{"formula": "C_O with added H near the a-SiO2/a-InGaZnO4 interface", "case": "z = 2.5 Å into amorphous InGaZnO4, with z = 0 at interface 2", "xc": "HISS", "remark": "one site in one model; a metastable level in HSE06; the glass itself may hold the carrier; the passivant doesn't stay bonded at the defect; includes a wider rearrangement of the stack; an unsure charge correction; its depth differs with its charge; the same calculation in HSE06 missed its lab check", "transition level above valence band of amorphous InGaZnO4 (+6/+5) [eV]": 2.88}
{"formula": "Zn on Al's site near the interface of amorphous Al2O3 on amorphous InGaZnO4", "case": "0.9 Å into the amorphous Al2O3 from interface 1, at a site bonded to 4 O", "xc": "HISS", "remark": "one site in one model; a metastable level in HSE06; includes a wider rearrangement of the stack; involves a charge at which the stack's own anions bond to each other; not converged with the cell's size; the same calculation in HSE06 missed its lab check", "transition level above valence band of amorphous InGaZnO4 (+1/0) [eV]": 1.98}
{"formula": "interstitial O near the interface of amorphous HfO2 on amorphous InGaZnO4", "case": "1.1 Å into the amorphous HfO2 from interface 2, bonded to 1 Hf + 1 O + 1 Zn at charge +2, bonded to 3 Hf at charge -2", "xc": "HSE06 hybrid DFT", "remark": "one site in one model; this method missed its lab check", "transition level above valence band of amorphous InGaZnO4 (0/-2) [eV]": 2.39, "transition level below conduction band of amorphous InGaZnO4 (0/-2) [eV]": 0.23, "transition level above valence band of amorphous HfO2 (0/-2) [eV]": 1.89, "transition level below conduction band of amorphous HfO2 (0/-2) [eV]": 3.66}